Computed values

monoclinic HfO2 (P21/c), Si on Hf's site next to Y on Hf's site, charge -1 | DFT-r2SCAN (remark: such values missed their lab check, which had only other elements) | initial-state Hf 4f core-level binding energy shift relative to the pristine crystal for an atom 2.5 Å from the defect center -0.09 eV | initial-state Hf 4f core-level binding energy shift relative to the pristine crystal for an atom 4.6 Å from the defect center -0.43 eV | initial-state Hf 4f core-level binding energy shift relative to the pristine crystal for an atom 4.7 Å from the defect center -0.01 eV
SiC (P6_3mc, no. 186), B_i at a pure-edge threading dislocation with b = 1/3⟨11-20⟩, 4H form, slip vector 1/3⟨11-20⟩ on (1-100), line sense along [0001], best core structure found by energy, defect repeat distance along the line 10.1 Å | DFT-r2SCAN | nearest-neighbour distance of B in the bulk, charge state +1 1.74 Å | Löwdin atomic charge on B in the bulk (q = +1) -0.25 e
indium zinc oxide (amorphous, 1 In per 1 Zn), Zn atom (neighbours O at 1.92, 1.96 and 1.97 Å; H at 1.64 Å; nearest metal Zn at 2.71 Å; 1.64 Å from the defect) at interstitial H (charge -1; as H on metal; nearest metals Zn at 1.6 Å, In at 1.9 Å, Zn at 2.2 Å, In at 3.2 Å and In at 3.2 Å) | LAK ΔSCF on r2SCAN geometries (remark: not checked against measurements; a learned potential made the glass; usually not the lowest form at this charge; without the cell's charged background, about 0.2 eV higher per unit of positive charge) | Zn 2p core-level shift (CLS) from the mean Zn binding energy in the pristine film 0.00 eV
unsupported (011) nanosheet comprising 8 cationic layers of orthorhombic Pca21-Hf0.5Zr0.5O2, pristine surfaces, applied biaxial strain -1.5%, c-axis polarization, Hf and Zr occupying alternate cation planes | r2SCAN+rVV10 (remark: not checked against measurements; it may have no barrier to the lower form; only metastable) | avg. O bond length (O CN = 2, negative polar face) 2.00 Å | mean Bader charge on O atoms coordinated to 2 cations on the negatively poled surface -1.24 e | avg. O bond length (O CN = 3, negative polar face) 2.10 Å | mean Bader charge on O atoms coordinated to 3 cations on the negatively poled surface -1.31 e
gallium zinc oxide (amorphous, 1 Ga per 1 Zn), O atom (bonded to 1 Ga and 3 Zn; 3.31 Å from the defect) at interstitial H (charge -1; as H on metal; nearest metals Ga at 1.5 Å, Zn at 2.8 Å, Zn at 2.9 Å, Ga at 3.1 Å and Ga at 3.2 Å) | LAK on r2SCAN geometries (remark: such values missed their lab check; a learned potential made the glass; usually not the lowest form at this charge) | C_Q (e²qQ/h) of ¹⁷O 2.18 MHz
OH-terminated α-cristobalite SiO2(101) with 4.9 OH nm⁻² as single silanols, reaction O-AlMeCl* + NH2 → O-AlCl(CH2)* + NH3 (hydrogen abstraction by a radical; following O-H* + AlMe2Cl → O-AlMeCl* + CH4; the grafted Al is bonded to one O and one OH of the surface), 1.63 nm² supercell | r2SCAN+rVV10 (remark: charges from the smooth valence density) | Bader partial charge q of the C reaction center in the transition state -0.82 e | Bader partial charge q of the H reaction center in the transition state 0.23 e | Bader partial charge q of the N reaction center in the transition state -0.98 e
borophosphosilicate glass with three B and two P to 14 Si (modelled as Si28B6P4O75), reaction Si-O + CH3OH → Si-OCH3 + H-O of one molecule with one Si-O bond, at one 1.62 Å bond picked as typical, with the attacked Si bonded to 4 O, and the leaving O to 2 Si at an angle of 143° to the bond, with the molecule beside it, before it reacts | r2SCAN+rVV10 (remark: the glass is a bond-switching model) | Bader charge on Si at the site of attack 3.28 e | leaving O Bader charge -1.63 e | QTAIM charge of the molecule's O atom -1.17 e | net atomic charge of the transferred H from Bader analysis 0.61 e
reaction Ru(EtCp)(dmpd)* + O* → Ru(EtCp)* + CH3C(CH2)CHC(CH3)CH2O* on Ru(0001) precovered with 5.0 O per nm², 1.59 nm² cell, dmpd: 2,4-dimethylpentadienyl | rev-vdW-DF2 (remark: this method missed its lab check on clean surfaces' barriers; the path may rise further; only an estimate, as no saddle converged) | reaction barrier referenced to the separately adsorbed reactants 2.79 eV